formula, space group, theory, mean atomic volume [A^3/atom]
orthorhombic KAu₃GeS₄, Pbca, r2SCAN, 25.8
Ni2AlO4, Fd-3m, r2SCAN+U, 9.6